Simulation summary

two-atom system of uncharged Li and Zr in free space, lowest electronic state found, relative to the separate atoms by scalar-relativistic LDA (remark: not checked against measurements) -> E_int at R = 1.4 Å 4.503 eV, E_int at R = 1.5 Å 2.853 eV, E_int at R = 1.6 Å 1.817 eV, E_int at R = 1.8 Å 0.656 eV, E_int at R = 2 Å -0.367 eV, E_int at R = 2.2 Å -0.950 eV
hydrogen interstitial in melt-quenched amorphous InGaZnO₄ (3 K/ps), 168-atom sample no. 5, Fermi level at the conduction band minimum, against ½H2 by HSE06 (remark: a learned potential made the glass; not checked against measurements; includes a lasting rearrangement of the glass) -> lowest formation energy over all sites for a hydroxyl next to two trapped electrons at charge -1 0.48 eV
gaseous MgCl(OiPr), name: chloro(isopropoxo)magnesium by binary-encounter-Bethe (BEB) theory on Hartree-Fock orbitals with an ωB97M-V threshold (remark: not checked against measurements) -> total electron impact ionisation cross-section at 10 eV 0.0754 Å², total electron impact ionisation cross-section at 12 eV 0.522 Å², total electron impact ionisation cross-section at 15 eV 2.16 Å², total electron impact ionisation cross-section at 20 eV 5.71 Å², total electron impact ionisation cross-section at 30 eV 10.6 Å², total electron impact ionisation cross-section at 50 eV 14.7 Å²
CaRh2Ge2 in I4/mmm, r2SCAN structure by LAK -> a-axis ρ₀λ figure of merit in the constant-mean-free-path approximation 21.6 ×10⁻¹⁶ Ω m², ρ₀λ product along c (constant mean free path approximation) 14.2 ×10⁻¹⁶ Ω m², resistivity times electron mean free path (same λ for all states, from the directional mean of the conductivity) 18.4 ×10⁻¹⁶ Ω m²
the gas-phase dissociation SiH2(iBu) → SiH(iBu) + H by B2GP-PLYP-D3(BJ)//ωB97X-D3(BJ) (remark: not checked against measurements) -> bond cleavage energy at 0 K 2.87 eV
low-cristobalite SiO₂(101) with 4.9 single silanol groups per square nanometre, reaction O-Hf(NEtMe)3* + N2H4 → O-Hf(NEtMe)2(NHNH2)* + HNEtMe (co-reactant's ligand exchange; following O-H* + Hf(NEtMe)4 → O-Hf(NEtMe)3* + HNEtMe; the grafted Hf is bonded to one O and one OH of the surface), 1.63 nm² cell by transition-state theory on HSE06-D3(BJ)//r2SCAN+rVV10 (remark: r2SCAN+rVV10 missed its lab check on barriers; a barrierless path may exist; a higher saddle may lie on the way; a lower path may exist) -> log10(rate/s⁻¹) per free site from the gas at 1 Torr, 200 °C -2.8, log10(rate/s⁻¹) per free site from the gas at 1 Torr, 300 °C -2.2, log10(rate/s⁻¹) per free site from the gas at 1 Torr, 400 °C -1.8, base-10 logarithm of the rate constant (s⁻¹) at 100 °C, with the adsorbed state as the initial state -4.3, base-10 logarithm of the rate constant (s⁻¹) at 200 °C, with the adsorbed state as the initial state -0.7, base-10 logarithm of the rate constant (s⁻¹) at 300 °C, with the adsorbed state as the initial state 1.6
bare β-Si3N4(0001), C atom (bonded to H and 2 C, and to Si of the surface; C-C 1.47 to 1.57 Å, C-surface Si 1.95 Å) of intact adsorbed aniline, coverage 0.67 per nm² by HSE06 ΔSCF on r2SCAN+rVV10 geometries (remark: its lab check passed, but had no case like this; the surface is metastable, as it has a lower form) -> C 1s core ionization energy (relative to the vacuum level of the surface with no adsorbate, calibrated using one experimental peak) 290.36 eV
hydrogen interstitial close to the amorphous ZrO₂/amorphous Al₂O₃ interface, 2.8 Å into the amorphous ZrO2 from interface 1, bonded to 1 O at charge +1, bonded to 2 Zr at charge -1 by TASK (remark: one site in one model; shallow levels aren't counted; its depth differs with its charge) -> thermodynamically stable charge state with EF at the valence band maximum of amorphous ZrO₂ 1 e, stable defect charge for the Fermi level at the bottom of the conduction band of amorphous ZrO₂ -1 e